Simulation summary

With DFT (PBEsol), we obtain for RuCo4Ga3 (P4/mmm) a theoretical density of 9.814 g/cm³, a mean distance to the closest neighbouring atom of 2.474 angstrom, a lattice constant a of 2.689 angstrom, a unit-cell edge length c of 12.77 angstrom and an average of the 8 shortest interatomic distances from the Ru site of 2.530 angstrom. With r2SCAN meta-GGA, we obtain for tetragonal ordered Hf0.8Zr0.2Mn (P4/mmm) a theoretical density of 9.936 g/cm³, a mean distance to the closest neighbouring atom of 2.849 angstrom, a lattice constant a of 3.316 angstrom, a unit-cell edge length c of 16.41 angstrom and an avg. 1NN shell distance (Mn site) of 2.972 angstrom. With r2SCAN meta-GGA, we obtain for trigonal Hf2PtNi3Al2 (P3m1) a theoretical density of 10.90 g/cm³, a mean distance to the closest neighbouring atom of 2.508 angstrom, a lattice constant a of 4.105 angstrom, a unit-cell edge length c of 8.162 angstrom and an average of the 11 shortest interatomic distances from the Pt site of 2.703 angstrom. With DFT (PBEsol), we obtain for monoclinic CoPb2 (C2/m) a theoretical density of 12.22 g/cm³, a mean distance to the closest neighbouring atom of 2.642 angstrom, a lattice constant a of 10.05 angstrom, a lattice parameter b of 3.938 angstrom, a unit-cell edge length c of 7.744 angstrom and a β (conventional cell) of 122.9 deg. Calculations on Ag3AuSb4Te4 (P-1) (P-1 order with 33% unlike pairs) with DFT (PBEsol) yield a theoretical density of 7.938 g/cm³, a mean distance to the closest neighbouring atom of 2.785 angstrom, a lattice constant a of 8.696 angstrom, a lattice parameter b of 8.737 angstrom and a unit-cell edge length c of 10.39 angstrom. Calculations on monoclinic Y3AsS (P2_1/m) with r2SCAN meta-GGA yield a theoretical density of 4.908 g/cm³, a mean distance to the closest neighbouring atom of 2.774 angstrom, a lattice constant a of 7.892 angstrom, a lattice parameter b of 3.914 angstrom, a unit-cell edge length c of 8.332 angstrom and a β (conventional cell) of 100.8 deg. Calculations on tetragonal TiO2 (titanium(IV) oxide) (I4_1/amd) with r2SCAN meta-GGA yield a theoretical density of 1.816 g/cm³, a mean distance to the closest neighbouring atom of 1.810 angstrom, a lattice constant a of 5.913 angstrom, a unit-cell edge length c of 8.355 angstrom and a min. NN distance for Ti of 1.810 angstrom. Experimentally, TiO2 (I41/amd) has a = 5.36, c = 9.53 Å (anatase, C-centred cell with 8 formula units). Experimentally, TiO2 (phase not stated) has a density of 4.26 g/cm³ (theoretical density). Calculations on HfN (P63/mmc) (started as NiAs type) with r2SCAN meta-GGA yield a theoretical density of 13.26 g/cm³, a mean distance to the closest neighbouring atom of 2.297 angstrom, a lattice constant a of 3.153 angstrom, a unit-cell edge length c of 5.602 angstrom and a min. NN distance for Hf of 2.297 angstrom. In experiments on HfN (cubic, Fm-3m), the density is 13.84 g/cm³ (theoretical).